Calculated properties

Crystal  Space group  Method  Result
tetragonal Be2HfF8  P-4n2  r2SCAN  shear modulus G 23 GPa; Young's modulus of elasticity 60 GPa
Ti9Re7Ni2  Cmmm  r2SCAN  cell volume per atom 14.7 Å3/atom